With HSE, we obtain for GaMn3Sc2 [R-3m] (5 GPa) an average DOS within approximately ±0.2 eV of the Fermi level of 0.466 states/eV per atom.